Task: estimate the OFR2 result for RhV2C (P63/mmc).
Answer: D(E) averaged from about 0.2 eV below to about 0.2 eV above EF 0.769 states/eV per atom

Task: estimate the MACE-MPA-0 (machine-learned potential) result for Ti3RuPd4 (P4/mmm).
Answer: mean atomic volume 15.4 Å³/atom

Q: What does PET-OMAD-S (machine-learned potential) give for Rh2NbTa5 (P-4m2)?
A: The bulk modulus K is 205 GPa.

Q: What does GFN1-xTB (tight binding) give for BeCu2I4 (I-42m)?
A: The lowest optical-branch frequency at the BZ center (negative for an imaginary mode) is 55.00 1/cm.

Q: What does LDA give for BiAuKCs (Ama2) (remark: doubtful)?
A: The hole eff. mass (directional harmonic avg.) is 2.744 m0.

Q: What does SOGGA11 give for BiAlO4 (Cmmm)?
A: The mean atomic volume is 11.4 Å³/atom.

Q: What does PBEsol give for ZnAg3Sc2Mg2 (P-4m2)?
A: The C33 is 105.1 GPa, the C44 is 55.18 GPa, the polycrystalline Poisson's ratio ν (Hill average) is 0.313, the longitudinal wave speed cL in a polycrystal is 4.592 km s⁻¹, the speed of sound (shear waves, polycrystal) is 2.396 km s⁻¹ and the ΘD (elastic) is 303.9 K.

Q: What does PBEsol give for hexagonal close-packed ruthenium (+3% uniaxial strain along [11-20])?
A: The D(E) averaged from about 0.2 eV below to about 0.2 eV above EF is 0.798 states/eV per atom, the average Fermi velocity is 6.493 10⁵ m/s, the strain energy Es is 18.29 meV per atom and the uniaxial stress (tension positive) is 14.05 GPa.

Task: estimate the MACE-MPA-0 (machine-learned potential) result for IrNiCuAl3 (P4mm) (remark: without LO-TO splitting).
Answer: highest phonon wavenumber at q = 0 (without LO–TO splitting) 360 1/cm

Q: What does r2SCAN give for CaGeIn4S8 (R3m)?
A: The lowest optical-branch frequency at the BZ center (negative for an imaginary mode) is 48.55 1/cm.

Q: What does AM05 give for Zr3C (R-3c)?
A: The calculated Eg is 0.00 eV.

Q: What does PET-MAD-S 1.6+D3(BJ) (machine-learned potential) give for Cu2SiO3 (Cmc21) (+1.6% biaxial strain in the (100) plane, other dimensions held)?
A: The strain energy Es is 5.637 meV per atom and the direction-averaged in-plane stress σip (positive for tension) is 5.031 GPa.